formula  symmetry  system  functional  remark  result
Al0.75Sc0.25N (wurtzite), Si content 6.25% of cation sites, compensating cation vacancies 2.08% of cation sites  -  film orientation (0001), biaxial strain +1%, one Al32Sc12Si3N48 SQS, switching path: uniform, via layered hexagonal  r2SCAN+rVV10  -  VTS per cation 20.24 Å3; c/a ratio at the transition state 1.369; calculated VBM–CBM gap (at the transition state) 2.22 eV
molybdenum disilicide  #139  Mo-site Mn  r2SCAN  not checked against measurements; may not be converged with the cell's size  solution energy of Mn relative to bulk Mn and bulk Mo 1.33 eV